According to DFT (PBEsol), L21 YAg2In has an elastic constant C44 of 47.62 GPa, a Poisson's ratio (Hill average) of 0.356, a longitudinal speed of sound in a polycrystal of 3.864 km/s, a transverse speed of sound in a polycrystal of 1.825 km/s and an elastic Debye temperature of 224.0 K.